Computed values

Calculations on SrZn$_2$P$_2$ (P$\bar{3}$m1) (pressure: 6 GPa) with DFT-PBEsol yield a hole mass (harmonic mean over directions) of 0.212 m_e. With DFT-PBEsol, we obtain for Al4PAs2Sb (R3m) a hole mass (harmonic mean over directions) of 0.263 m_e, a shear modulus (Hill average) of 37.13 GPa, a Young's modulus (Hill average) of 94.42 GPa, an elastic constant C11 of 124.8 GPa and an elastic constant C12 of 43.30 GPa. With DFT-PBEsol, we obtain for BeZn$_3$S$_4$ (P$\bar{4}$3m) a hole mass (harmonic mean over directions) of 0.453 m_e, a shear modulus (Hill average) of 40.21 GPa, a Young's modulus (Hill average) of 103.9 GPa, an elastic constant C11 of 117.4 GPa and an elastic constant C12 of 65.86 GPa. Calculations on Ga$_4$AlSb$_3$As$_2$ (Imm2) with DFT-r2SCAN yield a hole mass (harmonic mean over directions) of 0.102 m_e.